DFT results

zinc-blende GaAs [F-43m], -2% uniaxial strain along [001]; PBE (remark: doubtful: the gap is so narrow that the bands may be crossed or inverted); calculated minimum direct energy gap: 0.094 eV [experiment: unstrained GaAs (F-43m): band gap 1.43 eV (bulk)]
ordered Cd0.5Zn0.5Te [P3m1]; PBE; calculated minimum direct energy gap: 0.630 eV